According to DFT-PBEsol, orthorhombic IrRh3Al12 (Imm2, No. 44) has a volume of 15 A^3/atom.